DFT results

Crystal  Symmetry  Case  Theory  Remark  Result
C10H4Cl5NO2S  P-1  -1% uniaxial strain along [001]  r2SCAN+D3(BJ)  doubtful  direction-averaged hole mass mh (harmonic mean) 3.482 m_e
tetragonal chromium cobalt copper nitride CrCo2CuN  P4/mmm  -  GGA-PBEsol  -  heat of formation -0.10 eV atom⁻¹
monoclinic lutetium hafnium titanium nitride LuHfTi2N4  P2/m  -  r2SCAN meta-GGA  -  mass density 9.622 g/cm^3; ⟨dNN⟩ 2.184 angstrom; lattice constant a 5.412 angstrom; b lattice parameter 3.137 angstrom; c-axis lattice parameter 5.447 angstrom; lattice angle β of the conventional cell 109.5 °
hexagonal zirconium tungsten chromium carbide ZrWCrC  P-6m2  fixed ZrTaCrC cell  PBEsol+DMFT  -  maximum long-time d-shell magnetic moment in the paramagnetic phase 0.523 Bohr magnetons; largest instantaneous d-shell magnetic moment 2.030 Bohr magnetons; m*/m_band 1.260